Simulation summary

Compound & System & Theory & Remark & Result \\
\hline
Si$_3$Ge:P (host space group P-4m2, [P] = 7.5×10²⁰ cm⁻³, 2.08% of Si sites) & ordered alloy, periodic array of neutral dopants, site beside 4 Si, at the undoped r2SCAN lattice, site symmetry -42m, no spin-orbit coupling & HSE06 on r2SCAN geometries & not checked against measurements & calculated band gap of the undoped host 0.908 eV \\
Si$_3$Ge (P-4m2) at a substitutional As doping level of 1.5×10²¹/cm³ (4.17% of Si positions) & ordered alloy, periodic array of neutral dopants, site beside 2 Si and 2 Ge, at the undoped r2SCAN lattice, site symmetry mm2, no spin-orbit coupling & TASK on r2SCAN geometries & not checked against measurements & calculated band gap of the undoped host 0.756 eV \\
heavily Al-doped 4H-SiC (P6_3mc) with 6.25% substitution on the Si sublattice (3.0×10²¹ cm⁻³) & charge-neutral periodic doping, hexagonal site bonded to 4 carbon atoms, cell fixed to the undoped r2SCAN lattice, dopant site symmetry 3m, no spin-orbit interaction & HSE06 on r2SCAN geometries & not checked against measurements & calculated band gap of the undoped host 3.137 eV \\
GaN (P63mc) with Te on 6.25% of the N sites (2.7×10²¹ cm⁻³) & periodic array of neutral dopants, at the undoped r2SCAN lattice, no spin-orbit coupling & HSE06 on r2SCAN geometries & not checked against measurements & calculated band gap of the undoped host 3.199 eV \\
InAs (F-43m) with O replacing 3.12% of the As atoms (5.6×10²⁰ cm⁻³) & ordered doping with neutral centers, lattice parameters constrained to undoped r2SCAN+rVV10 values, excluding spin-orbit coupling & DFT-r2SCAN & not checked against measurements & calculated band gap of the undoped host 0.134 eV \\
SiGe (F-43m) with N replacing 3.12% of the Ge atoms (7.3×10²⁰ cm⁻³) & ordered alloy, neutral dopants in a periodic supercell, undoped r2SCAN lattice parameters, 3m site symmetry, without SOC & DFT-r2SCAN & not checked against measurements & calculated band gap of the undoped host 0.774 eV; calculated gap between the doped cell's filled and empty bands (at the sampled k-points) 0.203 eV \\
In-doped Si$_3$Ge (P-4m2, 1.04% of Si sites substituted, 3.8×10²⁰ cm⁻³) & ordered alloy, periodic array of neutral dopants, site beside 2 Si and 2 Ge, at the undoped r2SCAN lattice, site symmetry mm2, no spin-orbit coupling & TASK on r2SCAN geometries & not checked against measurements & calculated band gap of the undoped host 0.757 eV \\
β-Ga$_2$O$_3$ (C2/m) with 4.17% Mo occupancy of the Ga sublattice (N_Mo = 1.6×10²¹ cm⁻³) & ordered neutral dopants, site CN = 6 (O neighbors), undoped-host lattice (r2SCAN), w/o SOC & HSE06 on r2SCAN geometries & not checked against measurements & calculated band gap of the undoped host 4.149 eV \\
Si (Fd-3m) doped with 1.56 at.% substitutional In (7.7×10²⁰ cm⁻³) & neutral dopants arranged periodically, fixed undoped r2SCAN cell, without spin-orbit interaction & TASK on r2SCAN geometries & not checked against measurements & calculated band gap of the undoped host 1.024 eV \\
2H-MoS2 (P63/mmc) with Re on 12.5% of the Mo sites (2.3×10²¹ cm⁻³) & bulk layered crystal, periodic array of neutral dopants, at the undoped r2SCAN+rVV10 lattice, no spin-orbit coupling & LAK on r2SCAN+rVV10 geometries & not checked against measurements & calculated band gap of the undoped host 1.080 eV \\
zinc-blende SiC (3C, F-43m) with 3.7% P substitution on the C sublattice (1.8×10²¹ dopants/cm³) & neutral dopants arranged periodically, fixed undoped r2SCAN cell, without spin-orbit interaction & DFT-r2SCAN & not checked against measurements & calculated band gap of the undoped host 1.720 eV \\
2H-stacked MoSe$_2$ (P63/mmc) in which bromine substitutes for 1.56% of the selenium atoms (impurity density 5.0×10²⁰ cm⁻³) & layered crystal in bulk form, neutral dopant superlattice, r2SCAN+rVV10 cell parameters of the undoped host, SOC excluded & TASK on r2SCAN+rVV10 geometries & not checked against measurements & calculated band gap of the undoped host 1.223 eV \\